crystal  system  method  remark  shortest bond length from Mn to the ligand's O [Å]  longest bond length from Mn to the ligand's O [Å]  shortest bond length from Mn to water [Å]  longest bond length from Mn to water [Å]
[Mn(O2)(H2O)4]⁺ cation in water  distorted octahedral, quintet, ligand bound by 2 O; ligand, in any protonation state: peroxide  B3LYP-D4/C-PCM with no outer waters  spin-contaminated  1.883  1.888  2.077  2.242